DFT results

- Heusler Co2MnSi (Fm-3m), +6.75% shear strain between [110] and [001]: DFT-PBEsol average nearest-neighbor distance 2.324 Å, min. Si–1NN distance 2.318 Å, longest Si bond length in the first coordination shell 2.499 Å
- Pb2HfTiO6 (P4mm): MACE-MPA-0 (machine-learned potential) volume 13.8 Å³/atom
- pyrite-type SnO2 (Pa-3), +2% biaxial strain in the (111) plane, other dimensions held: DFT-PBE computed band gap 0.23 eV [measured: unstrained SnO2 (rutile, P42/mnm): band gap 3.5 eV]
- 51R-SiC, +1% (0001) biaxial strain: DFT-PBEsol direction-averaged hole mass m_h (harmonic mean) 0.533 m_0, E_strain 3.719 meV/atom, mean biaxial stress (tension positive) 5.722 GPa [measured: SiC (6H, P63mc): hole mass 1 m_e (p-type, Hall measurements)]
- rhombohedral Ba₂HgIn₂O₆ (R3̄m): MACE-MPA-0 (machine-learned potential) minimum optical phonon frequency ω_min at the Γ point (imaginary modes negative) -138.4 cm^-1
- rhombohedral Sr₇FeIr₂O₁₂ (R32): PBE+U heat of formation -2.50 eV/atom
- tetragonal SnGeO₂ (P4mm): rev-vdW-DF2 direction-averaged hole mass m_h (harmonic mean) 1.060 m_0
- rhombohedral AlB₄N₅ (R3m), +2% (101̄0) biaxial strain: GFN1-xTB (tight binding) volume 7.2 Å³/atom